{"compound": "Pd(001) on Sr-ended SrVO3(001) (cubic perovskite structure)", "method": "r2SCAN+rVV10", "work of separation W_sep [J/m^2]": 1.45, "work of adhesion (limited to the metal's work of cohesion) [J/m^2]": 1.45, "angle of contact [degrees]": 108, "vertical distance across the interface [Å]": 2.82}
{"compound": "hexagonal Mo₂GaC(0001) on a monoclinic HfZrO₄(001) [ferroelectric hafnia (100)] substrate", "method": "r2SCAN+rVV10", "shortest nearest-neighbour distance across the interface [Å]": 1.98, "interface dipole [eV]": 0.23}
{"compound": "monoclinic TiO(20-1) on a tetragonal MgSiAs₂(001) substrate", "method": "r2SCAN+rVV10", "shortest nearest-neighbour distance across the interface [Å]": 2.23, "interface dipole [eV]": -2.32}
{"compound": "cubic BP(110) grown on cubic ScNiBi(110)", "method": "r2SCAN+rVV10 with HSE06 band edges", "VBO (BP relative to ScNiBi) [eV]": -0.50, "CBO (BP relative to ScNiBi) [eV]": 1.25}